Simulation summary

| crystal | system | method | remark | result |
|---|---|---|---|---|
| thermal ALD of CoSi on Co/Si-terminated CoSi(100) from CoCp(CO)2, then SiH2I2 | doses: 10 Pa for 2 s then 100 Pa for 10 s, with 5 s purges | a mean-field microkinetic model on RPBE//rev-vdW-DF2 (worse than guessing on published processes) | this model missed its lab check; growth from the precursor alone may be false; the model has no sink for the precursor's carbon, so any that stays limits growth; some by-products' volatility is assumed; self-limited growth, off the film's composition | net Co growth per cycle at 400 °C 3.1 atoms/nm²; net Si growth per cycle at 400 °C 6.3 atoms/nm² |
| thermal ALD of CoSi2 on Si-terminated CoSi2(111) from Co(acac)3, then SiH3N(CH3)2 | doses: 10 Pa for 2 s then 100 Pa for 10 s, with 5 s purges, acac: acetylacetonate | a mean-field microkinetic model on r2SCAN+rVV10//rev-vdW-DF2 (worse than guessing on published processes) | this model missed its lab check; growth from the precursor alone may be false; the model has no sink for the precursor's carbon, so any that stays limits growth; no growth of CoSi2, with solid SiO2 favoured; that may be false, as this functional puts deposition too far uphill | net Co growth per cycle at 100 °C 0.00 atoms/nm²; net Si growth per cycle at 100 °C 0.00 atoms/nm² |